Computed values

Within DFT-LDA, Se incorporated on the S sublattice (Se<sub>S</sub>) (site 2 of 6) in trigonal Cd<sub>5</sub>MgS<sub>6</sub> (P3m1, no. 156) (1 in 18) (remark: doubtful: it includes the strain energy of another functional's geometry) is found to have a substitution energy of 0.3 eV. Within r2SCAN+SOC, As incorporated on the Bi sublattice (As<sub>Bi</sub>) in tetragonal BiBa<sub>2</sub> (I4/mmm, no. 139) (1 in 10) (remark: doubtful: it includes the strain energy of another functional's geometry) is found to have a substitution energy of -0.1 eV. Within r²SCAN, Mg incorporated on the Ag sublattice (Mg<sub>Ag</sub>) in rhombohedral Ag<sub>3</sub>Cs<sub>3</sub>P<sub>2</sub> (R-3m, no. 166) (1 in 12) (remark: doubtful) is found to have a substitution energy of 0.6 eV. Within GGA-PBEsol, Cd incorporated on the In sublattice (Cd<sub>In</sub>) in tetragonal InAg<sub>3</sub>Mg<sub>4</sub> (P4/mmm, no. 123) (1 in 4) is found to have a substitution energy of -0.1 eV. Ti substituting for Zr in Zr2PdAl3 (R-3m) (1 in 8) was studied in HSE, where its substitution energy equals 0.6 eV. Within PET-MAD-S 1.6 (machine-learned potential), Sr incorporated on the Ba sublattice (Sr<sub>Ba</sub>) in orthorhombic Pd<sub>4</sub>ScBa<sub>2</sub>Sb<sub>3</sub> (C222, no. 21) (1 in 6) is found to have a substitution energy of 0.1 eV. Gd incorporated on the Zr sublattice (Gd<sub>Zr</sub>) in monoclinic ZrO<sub>2</sub> (1 in 8) was studied in MACE-MPA-0 (machine-learned potential), where its substitution energy equals 1.4 eV. Cd incorporated on the Al sublattice (Cd<sub>Al</sub>) in tetragonal AlCo<sub>2</sub>Ir<sub>2</sub>Ti<sub>2</sub>Mg (P-4m2, no. 115) (1 in 4) was studied in GGA-PBEsol, where its substitution energy equals 2.3 eV. Si incorporated on the P sublattice (Si<sub>P</sub>) in monoclinic FePSe (P2<sub>1</sub>/c, no. 14) (1 in 12) was studied in HSE (remark: doubtful: it includes the strain energy of another functional's geometry), where its substitution energy equals 1.3 eV. Within r2SCAN+D3(BJ), P incorporated on the S sublattice (P<sub>S</sub>) (3-fold site) in monoclinic Sb<sub>2</sub>STe<sub>2</sub> (Cm, no. 8) (1 in 6) is found to have a substitution energy of 1.2 eV. Si incorporated on the Tl sublattice (Si<sub>Tl</sub>) in tetragonal InTlCu<sub>2</sub>S<sub>4</sub> (I-4, no. 82) (1 in 4) was studied in DFT-LDA (remark: doubtful: it includes the strain energy of another functional's geometry), where its substitution energy equals -0.2 eV. Re incorporated on the In sublattice (Re<sub>In</sub>) in delafossite InAgO<sub>2</sub> (R-3m, no. 166) (1 in 7) was studied in r2SCAN+D3(BJ), where its substitution energy equals 2.1 eV. Hf substituting for La in LaRh2PtB (P2/m) (1 in 6) was studied in r2SCAN+SOC (remark: doubtful: it includes the strain energy of another functional's geometry), where its substitution energy equals 0.1 eV. Ge incorporated on the Ga sublattice (Ge<sub>Ga</sub>) in trigonal GaSrSiH (P3m1, no. 156) (1 in 9) was studied in r²SCAN (remark: doubtful), where its substitution energy equals 1.2 eV. Mg substituting for Sc in Sc2RuNi (Fm-3m) (1 in 16) was studied in r²SCAN, where its substitution energy equals 1.0 eV. C incorporated on the O sublattice (C<sub>O</sub>) (site 1 of 4) in monoclinic Al<sub>4</sub>CaO<sub>7</sub> (C2/c, no. 15) (1 in 28) was studied in r²SCAN, where its substitution energy equals 8.9 eV. Zr incorporated on the Nb sublattice (Zr<sub>Nb</sub>) in trigonal Nb<sub>6</sub>Mg<sub>3</sub>O<sub>11</sub> (P-3m1, no. 164) (1 in 12) was studied in HSE (remark: doubtful: it includes the strain energy of another functional's geometry), where its substitution energy equals -0.4 eV. Ni incorporated on the Pd sublattice (Ni<sub>Pd</sub>) in tetragonal PdBe<sub>12</sub> (I4/mmm, no. 139) (1 in 4) was studied in r²SCAN, where its substitution energy equals 0.8 eV. Within r²SCAN, Sn incorporated on the Ti sublattice (Sn<sub>Ti</sub>) in orthorhombic TiScMgS<sub>4</sub> (Imma, no. 74) (1 in 4) is found to have a substitution energy of 2.9 eV. Within r2SCAN+rVV10, Zn incorporated on the Al sublattice (Zn<sub>Al</sub>) in tetragonal AlNi<sub>2</sub>O<sub>4</sub> (I4<sub>1</sub>/amd, no. 141) (1 in 4) is found to have a substitution energy of 4.2 eV. Sr incorporated on the La sublattice (Sr<sub>La</sub>) in rhombohedral GaLaO<sub>3</sub> (1 in 8) was studied in r2SCAN+D4, where its substitution energy equals 4.0 eV. Within r2SCAN+SOC, Cd incorporated on the In sublattice (Cd<sub>In</sub>) in tetragonal InPdTiMg (P4mm, no. 99) (1 in 8) is found to have a substitution energy of 0.2 eV. Na incorporated on the Al sublattice (Na<sub>Al</sub>) in cubic NbAlSr<sub>2</sub>O<sub>6</sub> (Fm-3m, no. 225) (1 in 4) was studied in r²SCAN, where its substitution energy equals 9.3 eV. Cl incorporated on the Se sublattice (Cl<sub>Se</sub>) in orthorhombic Hg<sub>2</sub>CdS<sub>2</sub>Se (Cmc2<sub>1</sub>, no. 36) (1 in 6) was studied in r²SCAN, where its substitution energy equals -0.2 eV.